Calculated properties

crystal  system  functional  remark  result
adsorbate layer of CH3C on NiAl(100) with Al termination  1.0 nm² of surface per periodic cell  rev-vdW-DF2  -  work function at a coverage of 4.0 per nm² 3.81 eV; average Bader charge per adsorbate at a coverage of 4.0 nm⁻² -2.08 e; work function at a coverage of 5.0 per nm² 3.98 eV; average Bader charge per adsorbate at a coverage of 5.0 nm⁻² -2.04 e; work function at a coverage of 6.0 per nm² 3.92 eV; average Bader charge per adsorbate at a coverage of 6.0 nm⁻² -2.02 e
F-covered Ru(10-10) at a coverage of 17.4 F atoms/nm², starting from the clean surface  simulation cell with a 0.92 nm² cross-section parallel to the surface  rev-vdW-DF2//r²SCAN+rVV10  a rebuilt layer, which a real surface needn't reach; its electronic state is in doubt; r2SCAN+rVV10 missed its lab check on level shifts; r2SCAN+rVV10's magnetism here may be an artefact  work function 7.48 eV; work function change relative to the unmodified surface 2.46 eV